First-principles data

ZnPd₇Ca₂P₃ in I4̄m2; r2SCAN meta-GGA; states at the Fermi level per eV per atom of its element (Ca 3d) 0.15; states at the Fermi level per eV per atom of its element (Pd 4d) 0.28; states at the Fermi level per eV per atom of its element (Zn 3d) 0.004; states at the Fermi level per eV per atom of its element (P 3p) 0.44
VHfTe₄ in P2/m; r²SCAN+rVV10; states at the Fermi level per eV per atom of its element (Hf 5d) 0.13; states at the Fermi level per eV per atom of its element (V 3d) 0.77; states at the Fermi level per eV per atom of its element (Te 5s) 0.004; states at the Fermi level per eV per atom of its element (Te 5p) 0.28
Cr₅V₅P₆ in Amm2; r2SCAN meta-GGA; states at the Fermi level per eV per atom of its element (V 3d) 0.96; states at the Fermi level per eV per atom of its element (Cr 3d) 0.87; states at the Fermi level per eV per atom of its element (P 3p) 0.070
Ca₂Ba₂Sb₂F in I4/mmm; r²SCAN+rVV10; states at the Fermi level per eV per atom of its element (Ba 5d) 1.41; states at the Fermi level per eV per atom of its element (Ca 3d) 0.10; states at the Fermi level per eV per atom of its element (Sb 5s) 0.004; states at the Fermi level per eV per atom of its element (Sb 5p) 0.056; states at the Fermi level per eV per atom of its element (F 2p) 0.011
Bi₂RhHo₆ in P6̄2m; r²SCAN+rVV10; states at the Fermi level per eV per atom of its element (Ho 5d) 0.57; states at the Fermi level per eV per atom of its element (Rh 4d) 0.18; states at the Fermi level per eV per atom of its element (Bi 6s) 0.011; states at the Fermi level per eV per atom of its element (Bi 6p) 0.072
RuNiCaP₂ in I4̄m2; r2SCAN meta-GGA; states at the Fermi level per eV per atom of its element (Ca 3d) 0.20; states at the Fermi level per eV per atom of its element (Ni 3d) 0.32; states at the Fermi level per eV per atom of its element (Ru 4d) 0.53; states at the Fermi level per eV per atom of its element (P 3p) 0.18
Sc₈Ge₃SbTe₄ in R3̄m; r2SCAN meta-GGA; states at the Fermi level per eV per atom of its element (Te 5p) 0.044
Zn₃PtSc₆ in P2₁/m; r2SCAN meta-GGA; states at the Fermi level per eV per atom of its element (Sc 3d) 0.87; states at the Fermi level per eV per atom of its element (Pt 5d) 0.19; states at the Fermi level per eV per atom of its element (Zn 3d) 0.019
TaRuGe in Ima2; r2SCAN meta-GGA; states at the Fermi level per eV per atom of its element (Ta 5d) 0.69; states at the Fermi level per eV per atom of its element (Ru 4d) 0.63; states at the Fermi level per eV per atom of its element (Ge 4s) 0.015; states at the Fermi level per eV per atom of its element (Ge 4p) 0.12
Cr₄GaMnS₈ in F4̄3m; r2SCAN meta-GGA; states at the Fermi level per eV per atom of its element (Mn 3d) 0.46; states at the Fermi level per eV per atom of its element (Ga 4s) 0.15; states at the Fermi level per eV per atom of its element (Ga 4p) 0.18; states at the Fermi level per eV per atom of its element (Cr 3d) 0.61; states at the Fermi level per eV per atom of its element (S 3p) 0.12
Ru₆TaZr₅ in Immm; r2SCAN meta-GGA; states at the Fermi level per eV per atom of its element (Zr 4d) 0.29; states at the Fermi level per eV per atom of its element (Ta 5d) 0.39; states at the Fermi level per eV per atom of its element (Ru 4d) 0.42
AlZn₄Mg in F4̄3m; r2SCAN meta-GGA; states at the Fermi level per eV per atom of its element (Zn 3d) 0.012; states at the Fermi level per eV per atom of its element (Al 3p) 0.29
gamma-Au5Zn8 in I-43m; r2SCAN meta-GGA; states at the Fermi level per eV per atom of its element (Au 5d) 0.029; states at the Fermi level per eV per atom of its element (Zn 3d) 0.002
PaHBr₂ in R3m; r²SCAN+rVV10; states at the Fermi level per eV per atom of its element (Pa 6d) 0.059; states at the Fermi level per eV per atom of its element (Pa 5f) 0.12; states at the Fermi level per eV per atom of its element (H 1s) 0.00; states at the Fermi level per eV per atom of its element (Br 4p) 0.002
RhNiLaAsP in P4/nmm; r2SCAN meta-GGA; states at the Fermi level per eV per atom of its element (La 5d) 0.21; states at the Fermi level per eV per atom of its element (La 4f) 0.041; states at the Fermi level per eV per atom of its element (Ni 3d) 0.18; states at the Fermi level per eV per atom of its element (Rh 4d) 0.67; states at the Fermi level per eV per atom of its element (As 4s) 0.014; states at the Fermi level per eV per atom of its element (As 4p) 0.10
Pd₂Ca₅Ge in I4/mcm; r2SCAN meta-GGA; states at the Fermi level per eV per atom of its element (Ca 3d) 0.38; states at the Fermi level per eV per atom of its element (Pd 4d) 0.085; states at the Fermi level per eV per atom of its element (Ge 4s) 0.027; states at the Fermi level per eV per atom of its element (Ge 4p) 0.52
GaZn₅Cu₄ in C2/m; r2SCAN meta-GGA; states at the Fermi level per eV per atom of its element (Cu 3d) 0.078; states at the Fermi level per eV per atom of its element (Zn 3d) 0.006; states at the Fermi level per eV per atom of its element (Ga 4s) 0.078; states at the Fermi level per eV per atom of its element (Ga 4p) 0.48
Sn₂ZnCuCa in I4̄m2; r2SCAN meta-GGA; states at the Fermi level per eV per atom of its element (Ca 3d) 0.18; states at the Fermi level per eV per atom of its element (Cu 3d) 0.076; states at the Fermi level per eV per atom of its element (Zn 3d) 0.008; states at the Fermi level per eV per atom of its element (Sn 5s) 0.021; states at the Fermi level per eV per atom of its element (Sn 5p) 0.28
Y₈CP₃Se₄ in R3̄m; r2SCAN meta-GGA; states at the Fermi level per eV per atom of its element (Y 4d) 0.50; states at the Fermi level per eV per atom of its element (C 2p) 0.076; states at the Fermi level per eV per atom of its element (P 3p) 0.075; states at the Fermi level per eV per atom of its element (Se 4p) 0.074
SnNi₂Dy₆ in Immm; r2SCAN meta-GGA; states at the Fermi level per eV per atom of its element (Dy 5d) 0.87; states at the Fermi level per eV per atom of its element (Ni 3d) 0.40; states at the Fermi level per eV per atom of its element (Sn 5s) 0.035; states at the Fermi level per eV per atom of its element (Sn 5p) 0.27
InZnAg₄ in P4/mmm; r2SCAN meta-GGA; states at the Fermi level per eV per atom of its element (Ag 4d) 0.040; states at the Fermi level per eV per atom of its element (Zn 3d) 0.004; states at the Fermi level per eV per atom of its element (In 5s) 0.11; states at the Fermi level per eV per atom of its element (In 5p) 0.37
Mo₄W₅V₄ in C2/m; r2SCAN meta-GGA; states at the Fermi level per eV per atom of its element (V 3d) 0.54; states at the Fermi level per eV per atom of its element (W 5d) 0.29; states at the Fermi level per eV per atom of its element (Mo 4d) 0.31
SnTi₄SbN₂ in P6̄m2; r2SCAN meta-GGA; states at the Fermi level per eV per atom of its element (Ti 3d) 0.99; states at the Fermi level per eV per atom of its element (Sn 5s) 0.037; states at the Fermi level per eV per atom of its element (Sn 5p) 0.24; states at the Fermi level per eV per atom of its element (Sb 5s) 0.016; states at the Fermi level per eV per atom of its element (Sb 5p) 0.52; states at the Fermi level per eV per atom of its element (N 2p) 0.071
InZn₂La₂ in P4/mbm; r2SCAN meta-GGA; states at the Fermi level per eV per atom of its element (La 5d) 1.21; states at the Fermi level per eV per atom of its element (La 4f) 0.11; states at the Fermi level per eV per atom of its element (Zn 3d) 0.014; states at the Fermi level per eV per atom of its element (In 5s) 0.033; states at the Fermi level per eV per atom of its element (In 5p) 0.60